Relaxed structures from a DFT study of Zn on Al's site in AlN (P63mc)

They can include metastable forms, forms that only their symmetry keeps from distorting, and reference structures, such as a clean host or a free molecule. Many lattices were held, and may come from another functional. Learned potentials proposed many of the starting structures, and made any amorphous part.

A supercell with the defect (79 Al, 80 N and 1 Zn atoms, charge +1, net moment 2 μB), relaxed in HSE06:
160
Lattice="-12.4285 0 0 6.2142 -5.3817 9.9579 -1.5536 13.4542 0" pbc="T T T"
Al -12.467 1.84 0.023
Al -6.187 1.797 0.009
Al -3.107 1.802 0.003
Al -10.905 4.527 0.005
Al -7.756 4.511 0.006
Al -4.662 4.486 0
Al -1.566 4.498 0.001
Al -12.439 7.188 0.001
Al -9.324 7.179 -0.001
Al -6.207 7.18 0.003
Al -3.111 7.177 0.003
Al -10.871 9.851 0
Al -7.758 9.851 0.002
Al -4.658 9.867 0.003
Al -1.557 9.858 0.003
Al -12.416 12.496 0.019
Al -9.302 12.507 0.006
Al -6.208 12.548 0
Al -3.104 12.555 0.003
N -10.873 -0.906 1.904
N -7.762 -0.913 1.901
N -4.657 -0.898 1.901
N -1.549 -0.894 1.902
N -6.207 1.792 1.9
N -3.104 1.795 1.898
N -0.004 1.801 1.904
N -10.886 4.497 1.902
N -7.765 4.491 1.901
N -4.662 4.481 1.899
N -1.556 4.486 1.9
N -9.323 7.174 1.9
N -6.211 7.176 1.904
N -3.108 7.175 1.903
N -0.005 7.18 1.901
N -10.875 9.864 1.901
N -7.763 9.858 1.904
N -4.658 9.867 1.906
N -1.555 9.866 1.902
N -9.32 1.794 2.043
Al -10.924 0.867 2.504
Al -7.716 0.86 2.497
Al -4.65 0.895 2.491
Al -1.561 0.897 2.496
Al -6.212 3.59 2.493
Al -3.108 3.59 2.491
Al -0.006 3.599 2.5
Al -9.327 3.652 2.497
Al -10.881 6.294 2.494
Al -7.765 6.289 2.49
Al -4.659 6.276 2.488
Al -1.555 6.281 2.491
Al -9.321 8.967 2.489
Al -6.209 8.968 2.493
Al -3.107 8.967 2.492
Al -0.001 8.97 2.492
Al -10.87 11.65 2.5
Al -7.757 11.648 2.49
Al -4.658 11.66 2.491
Al -1.56 11.651 2.496
N -9.322 -1.795 4.394
N -6.216 -1.792 4.388
N -3.106 -1.791 4.394
N 0 -1.793 4.393
N -7.77 0.897 4.388
N -4.661 0.9 4.387
N -1.552 0.899 4.391
N 1.553 0.896 4.392
N -9.324 3.588 4.389
N -6.216 3.588 4.389
N -3.107 3.587 4.389
N 0 3.589 4.393
N -7.769 6.278 4.389
N -4.659 6.274 4.387
N -1.551 6.277 4.39
N 1.553 6.28 4.392
N -9.322 8.969 4.39
N -6.211 8.97 4.401
N -3.106 8.968 4.396
N 0 8.97 4.393
Al -7.77 -0.903 4.982
Al -4.664 -0.893 4.973
Al -1.552 -0.894 4.979
Al 1.554 -0.905 4.987
Al -9.322 1.795 4.983
Al -6.21 1.798 4.98
Al -3.108 1.795 4.982
Al -0.006 1.8 4.986
Al -7.763 4.487 4.981
Al -4.659 4.482 4.978
Al -1.556 4.485 4.981
Al 1.546 4.49 4.984
Al -9.322 7.176 4.979
Al -6.212 7.168 4.967
Al -3.105 7.168 4.972
Al -0.001 7.175 4.981
Al -7.772 9.868 4.968
Al -4.655 9.87 4.973
Al -1.551 9.864 4.978
Al 1.553 9.863 4.98
N -6.217 -3.582 6.872
N -3.1 -3.584 6.893
N 0.003 -3.59 6.882
N 3.108 -3.588 6.881
N -7.773 -0.894 6.879
N -4.671 -0.89 6.871
N -1.553 -0.895 6.881
N 1.551 -0.898 6.883
N -6.22 1.795 6.876
N -3.108 1.792 6.88
N 0.002 1.793 6.88
N 3.104 1.794 6.877
N -7.77 4.483 6.878
N -4.661 4.478 6.878
N -1.551 4.478 6.879
N 1.556 4.485 6.88
N -9.319 7.177 6.88
N -6.21 7.167 6.871
N -3.105 7.162 6.873
N 0.002 7.173 6.882
Al -3.118 -1.772 7.448
Al -3.096 8.949 7.443
Al -6.217 8.965 7.395
Al -6.219 -1.786 7.463
Al -0.003 -1.794 7.469
Al 3.105 -1.793 7.468
Al -7.771 0.9 7.469
Al -4.666 0.905 7.467
Al -1.554 0.902 7.47
Al 1.553 0.897 7.472
Al -6.216 3.588 7.467
Al -3.105 3.586 7.468
Al 0.003 3.587 7.47
Al 3.106 3.588 7.47
Al -7.769 6.276 7.462
Al -4.656 6.268 7.462
Al -1.547 6.269 7.467
Al 1.557 6.278 7.469
Al 0.004 8.965 7.465
Al 3.107 8.969 7.459
N -4.78 -4.556 9.321
N -1.472 -4.566 9.351
N 1.567 -4.491 9.367
N 4.666 -4.484 9.365
N -6.223 -1.778 9.367
N -0.008 -1.798 9.373
N 3.104 -1.793 9.369
N -3.134 -1.679 9.352
N -4.675 0.923 9.366
N -1.549 0.911 9.37
N 1.553 0.895 9.371
N 4.655 0.904 9.369
N -6.218 3.595 9.368
N -3.103 3.587 9.369
N 0.01 3.585 9.37
N 3.107 3.589 9.37
N -7.767 6.277 9.366
N -4.652 6.267 9.367
N -1.536 6.257 9.369
N 1.562 6.279 9.371
Zn -3.01 -3.524 9.852
